Simulation summary

r2SCAN meta-GGA predicts that a-SiYOxNy (Si:Y = 88:12, O:N = 45:55) (remark: a learned potential made the glass) has a static dielectric constant of 8.20.